Calculated properties

At the r2SCAN level, the CdK₂GeO₄(100) surface in I4̄, no. 82 (11.8 Å film) shows a valence band maximum below the vacuum level of 5.82 eV.
At the r2SCAN level, the Sc₂KRbAs₂O(100) surface in I4mm, no. 107 (8.7 Å film) shows a valence band maximum below the vacuum level of 1.94 eV.